First-principles data

At the r²SCAN+rVV10 level, tetragonal CsSnBr3 shows an energy separation between the two highest valence bands of 1.89 eV.